Calculated properties

Calculations on Sn in place of one Si atom 0.5 Å below the Si/Ti-terminated C54-TiSi2(131) surface (axes a < b < c) with rev-vdW-DF2 yield a Sn height above the topmost atoms of the clean surface of -0.07 Å, an off-center displacement of Sn of 0.48 Å, a shortest Sn–Si distance of 2.64 Å, a shortest Sn–Ti distance of 2.72 Å, a Sn Bader charge of -0.17 e and a maximal displacement magnitude among host atoms of 0.32 Å.